First-principles data

- rutile stannic oxide, nitrogen on the oxygen site, charge +3, spin 1, about C1 symmetry, nucleus: Sn with 4 O at 1.92 to 2.07 Å and 1 N at 2.22 Å, 2.22 Å from the atom with the most spin: HSE06 hybrid DFT (remark: this charge is never the stable one; the isotropic part lacks core polarization) isotropic ¹¹⁹Sn hyperfine coupling constant A_iso -68.3 MHz, ¹¹⁹Sn dipolar hyperfine coupling T (A∥ = a_iso + 2T) -21.2 MHz